formula  symmetry  system  functional  CBM depth below vacuum [eV]  experimental value
WSeTe  Pnnm, No. 58  freestanding sheet, 2 ML  HSE06@PBE  3.31  -
(001)-oriented barium disulfide surface  Cmcm, No. 63  slab thickness = 15.0 Å  RPBE  2.76  -
(010)-oriented ordered Ge0.5Si0.5O2 surface  P21/c, No. 14  slab thickness = 4.4 Å  DFT-r2SCAN  5.11  -
(11-20)-oriented Ge6SiC surface  P3m1, No. 156  slab thickness = 3.8 Å  DFT (LDA)  4.15  -
(11-20)-oriented AlB2P3 surface  P3m1, No. 156  slab thickness = 6.8 Å  DFT-PBEsol  4.76  -
(010)-oriented GeSi2N4 surface  P21/m, No. 11  slab thickness = 5.9 Å  PBE0@PBE  3.82  -
HfSn3Se8  P2/m, No. 10  freestanding sheet, 1-layer  DFT-r2SCAN  5.79  -
(001)-oriented PtSnS surface  P213, No. 198  slab thickness = 9.2 Å  DFT-HSE06  4.37  -
Ge2N2O  Cmc21  (010) surface, 11.7 Å film  WC  5.00  -
(11-20)-oriented ordered PbS0.5Se0.5 surface  R-3m, No. 166  slab thickness = 8.5 Å  revPBE  3.30  -
(11-20)-oriented yttrium monoaluminate surface  R-3c, No. 167  slab thickness = 10.5 Å  DFT-PBE  2.40  -
(010)-oriented ordered Hf0.5Ti0.5Se2 surface  P21/m, No. 11  slab thickness = 7.7 Å  DFT-HSE06  4.91  -
In4AlP3Sb2  R3m  (010) surface, 6.4 Å film  DFT-PBE  4.48  -
zinc-blende CdSe  F-43m  (110) surface, 11.0 Å film  DFT-PBEsol  4.59  CdSe (hexagonal, P63mc): electron affinity 4.95 eV
(11-20)-oriented In3P2As surface  P3m1, No. 156  slab thickness = 4.2 Å  DFT-PBEsol  3.65  -
Hf2ZrS6  C2/m  sheet, 2 layers  PBE+D3(BJ)  5.28  -